A neutral vacancy on the Y sublattice in Y₂In [#62] (Y-rich limit) was studied in r2SCAN, where its formation enthalpy equals 1.40 eV.
CoNi₃Ge₄ [#11] was studied in r2SCAN, where its ρ equals 8.29 g cm⁻³, its energy relative to competing phases equals 1 meV/atom, its cohesive energy E_c equals 4.50 eV per atom and its density of states at the Fermi energy equals 0.32 per eV per atom.
Within HSE06, BaAl₂Ti₂O₈ [#147] is found to have a calculated direct gap E_g^dir of 6.60 eV and a calculated band gap in the presence of spin-orbit coupling of 6.57 eV.
Within HSE06+D3, NaSnN [#186] is found to have a magnetization M of 0.00 μB per atom.
Within HSE06, NaLi₇Mg₄₈Sc₈O₆₄ [#139] is found to have a calculated E_g of 5.97 eV.
Within r2SCAN, CsCl-type CaPd [#221] is found to have an elastic shear modulus of 23 GPa and a modulus of elasticity in tension of 61 GPa.
Within the study of doping limits (r2SCAN+rVV10, against HSE06's band edges), Te₂SO₇ [#31] is found to have a Fermi-level limit for hole doping, measured upward from the top of the valence band of 0.98 eV.
Within r2SCAN, Hf₄₈C₁₂O₁₂S [#1] (nonmagnetic calculation) is found to have a ρ of 12.97 g cm⁻³, a cohesive energy E_c of 7.25 eV per atom and a density of states at the Fermi energy of 0.353 per eV per atom.
Hf₂TlC MAX phase was studied in r2SCAN, where its calculated E_g equals 0.00 eV.
Within r2SCAN, Ta₃Ga₂N [#213] (face: (1 1 0)) is found to have a surface energy γ of the (110) face with its energetically favored termination of 1.48 J/m^2 and a Φ_(110) (most stable termination) of 4.66 eV.
Within RPBE, Y₄Co₄Ga [#12] (compare: mixture) is found to have a volume calculated with the RPBE functional of 19.93 Å^3/atom, a ΔE_f (RPBE) of -0.290 eV per atom and a largest atomic magnetic moment calculated with the RPBE functional of 0.70 μB.
A neutral N vacancy in HfTi3N2 [Amm2] (N-rich) was studied in r2SCAN, where its formation enthalpy equals 4.29 eV.
Within r2SCAN, HfRhSn [#190] is found to have a ρ of 11.90 g cm⁻³, an energy relative to competing phases of -27 meV/atom, a cohesive energy E_c of 5.80 eV per atom and a density of states at the Fermi energy of 0.38 per eV per atom.
Within r2SCAN+rVV10, Nb₅Te₄ [#87] is found to have an elastic shear modulus of 45 GPa and a modulus of elasticity in tension of 117 GPa.
Within r2SCAN, the (011) surface of C54 titanium disilicide is found to have a surface energy γ of 2.01 J/m^2.
Y₃SbTe₂ [#71] was studied in r2SCAN+rVV10, where its elongation ratio of the Wulff shape equals 1, its Wulff shape flatness equals 1.02, its Wulff-averaged surface energy equals 0.635 J/m^2, its formation energy at a particle size of 5 nm equals -1.369 eV per atom and its Wulff shape sphericity Ψ equals 0.82.
Within r2SCAN, NiRuS₄ [#14] is found to have an elastic shear modulus of 96 GPa and a modulus of elasticity in tension of 231 GPa.
Within r2SCAN+U, rock-salt MnO [Fm-3m] is found to have a bulk modulus B of 161 GPa. In the lab, it shows a bulk modulus of 142 GPa (manganosite, periclase group, adiabatic, from compression data, Birch-Murnaghan fit).
Re3Se4Br [P21/c] was studied in r2SCAN+rVV10, where its magnetization M equals 0.00 μB per atom.
CALGO (CaGdAlO₄) [#107] was studied in r2SCAN, where its magnetization M equals 0.00 μB per atom.
The (015) surface of Sm₂CoC [#71] was studied in r2SCAN, where its surface energy γ equals 1.08 J/m^2.
TlGaS [P31m] was studied in r2SCAN+rVV10, where its ρ equals 7.19 g cm⁻³, its energy relative to competing phases equals 156 meV/atom, its cohesive energy E_c equals 3.18 eV per atom and its density of states at the Fermi energy equals 0.07 per eV per atom.
Within r2SCAN+rVV10, Ce₂ZnSb₄ [#115] is found to have a formation enthalpy of -0.86 eV per atom.
Within optB86b-vdW, MgSb₄Te₇ [#164] is found to have a magnetization M of 0.00 μB per atom.
Hf₈C₄N [#166] was studied in r2SCAN, where its magnetization M equals 0.00 μB per atom.
Within r2SCAN, the (011) surface of Ti₅Ru₆Al [#71] is found to have a surface energy γ of 2.94 J/m^2.
Within HSE06, anglesite (lead sulfate) is found to have a HSE06 minimum same-k energy spacing from the lowest conduction band to the next near the conduction band minimum (up to 5 eV) of 0.00 eV.
Hf₂Ta₂C₃ [#166] was studied in r2SCAN, where its cell volume per atom equals 13.1 Å^3/atom.
Y₁₁Mg₉Cu₄ [#65] was studied in r2SCAN, where its lowest antisite pair formation energy equals 0.71 eV.
Within HSE06, Ba₃GaN₃ [#176] is found to have a calculated E_g of 1.18 eV.
CuGa₃P₂Se₂ [#115] (gap: HSE06, wavelength: 589, thickness: 500) was studied in r2SCAN with independent particles and HSE06's gap, where its polarization anisotropy of the absorption onset equals 0.31 eV, its α at λ = 589 nm equals 3.34 per μm, its maximum theoretical power conversion efficiency (PCE) of a solar absorber layer 500 nm thick equals 27.0 % and its high-frequency dielectric constant ε_∞ in the independent-particle approximation equals 8.33.
La₂Pd₂Ge [#15] (compare: mixture) was studied in RPBE, where its volume calculated with the RPBE functional equals 23.64 Å^3/atom and its ΔE_f (RPBE) equals -0.843 eV per atom.